Calculated properties

With r²SCAN+rVV10, we obtain for hexagonal La2O3(0001), originally bare, with an adsorbed HBr density of 5.8 nm⁻² (cell area 1.20 nm²) (remark: a rebuilt layer, which a real surface needn't reach; from a provisional projection) a mean Br-La ICOHP (added Br bonded to 3 La) of -2.24 eV and a mean Br-La bond order ICOBI (added Br bonded to 3 La) of 0.38.